Computed values

formula & system & method & remark & lattice thermal conductivity κ$_L$ at room temperature with the defect modeled as a massless force-constant perturbation [W/m-K] \\
\hline
4H-silicon carbide & interstitial Fe atom, 4H polytype, -2 charge state, defect concentration 1×10²⁰ cm⁻³, free-carrier scattering neglected, directionally averaged & HSE06 (partly with r2SCAN force constants) + T-matrix and Boltzmann transport & the same calculation in r2SCAN missed its lab check on dopants that give free carriers; the defect's scattering is probably a little low; from a small supercell, whose images affect the defect strongly & 337 \\